Computed values

Q: What does DFT-r2SCAN give for Ag2GaInO4 (space group P-3m1) (remark: doubtful)?
A: The hole mass (harmonic mean over directions) is 1.261 m_e.

Task: estimate the r2SCAN+D3(BJ) result for KZnAuSe2 (space group Cmme).
Answer: hole mass (harmonic mean over directions) 0.355 m_e and highest zone-centre vibration of the computed cell 231.4 cm⁻¹

Q: What does r2SCAN+D3(BJ)-ATM give for K3Sc3Te5Se (space group Cm)?
A: The hole mass (harmonic mean over directions) is 0.337 m_e.

Task: estimate the DFT-PBEsol result for CsK2Br3 (space group Immm) (remark: doubtful).
Answer: hole mass (harmonic mean over directions) 1.323 m_e

Q: What does DFT-r2SCAN give for LaCdAsO (space group P4/nmm)?
A: The hole mass (harmonic mean over directions) is 0.358 m_e.

Q: What does optB88-vdW give for LiCuSc2Te4 (space group I-42m)?
A: The hole mass (harmonic mean over directions) is 1.259 m_e, the shear modulus (Hill average) is 8.21 GPa, the Young's modulus (Hill average) is 22.92 GPa, the elastic constant C11 is 43.56 GPa and the elastic constant C12 is 33.65 GPa.

Task: estimate the DFT (LDA) result for YSi2NbO8 (space group I-4m2).
Answer: hole mass (harmonic mean over directions) 2.353 m_e

Task: estimate the AM05 result for AlNbO4 (space group I4_1md).
Answer: hole mass (harmonic mean over directions) 1.745 m_e, shear modulus (Hill average) 103.3 GPa, Young's modulus (Hill average) 266.9 GPa, elastic constant C11 424.4 GPa and elastic constant C12 39.10 GPa